Formula & Symmetry & System & Method & Remark & Result \\
\hline
La8Ga2Si & P-1 & neutral Ga interstitial, 33-atom cell & hybrid DFT (HSE06) & - & density of electronic states g(E) within roughly 0.4 eV on either side of the Fermi level 0.820 states/eV per atom \\
Au3Mg2Cu2 & I4mm & - & PET-MAD-S 1.6 (machine-learned potential) & - & volume 16.1 Å^3/atom \\
Al7P4SbAs2 & P1 & - & DFT (r2SCAN) & - & mean interatomic distance between arsenic and its 4 nearest neighbouring atoms 2.457 angstrom \\
MgYSc & P4/nmm & - & WC & doubtful: it includes the strain energy of another functional's geometry & formation energy per atom 0.00 eV/atom \\
Co5Al3Ga3 & Imm2 & - & OFR2 & doubtful: it includes the strain energy of another functional's geometry & alloy formation enthalpy from the Immm parent compounds Co5Ga6 and Co5Al6 -6.038 meV/atom \\
TaW2SnS8 & - & Se_S (next to 3 W) in a sheet, 1 in every 32 substituted & DFT (r2SCAN) & - & substitutional energy 0.42 eV \\
Mg2CdZn2Se5(100) surface & I-4m2 & t_film = 8.2 Å & hybrid DFT (HSE06) & - & surface energy 0.39 J/m² \\
Mn2Ge & P63/mmc & - & DFT (r2SCAN) & - & density of electronic states g(E) within roughly 0.4 eV on either side of the Fermi level 0.549 states/eV per atom; spin polarization near E_F -20.27 %; maximum local spin moment 3.438 μB \\
Sr2Sb2O7 & Imma & neutral V_O (site 1 of 3), 44-site supercell & hybrid DFT (HSE06) & - & average outward displacement of the defect's nearest neighbors -0.066 angstrom; displacement d_max of the most displaced host atom 0.149 angstrom \\
InBiSb2Ga2Te9 & Cm & - & SOGGA & doubtful: the average over energy may be far from the value at the Fermi level itself, and can even change the other way & density of electronic states g(E) within roughly 0.4 eV on either side of the Fermi level 0.373 states/eV per atom \\
TiVNi2Si2Ge2 & Fmmm & - & DFT (r2SCAN) & - & mean interatomic distance between germanium and its 12 nearest neighbouring atoms 2.643 angstrom \\
W5MoIr5Cu & Pm & neutral Ir_W (site 3 of 5), 24-site supercell & optB86b-vdW & - & density of electronic states g(E) within roughly 0.4 eV on either side of the Fermi level 0.626 states/eV per atom \\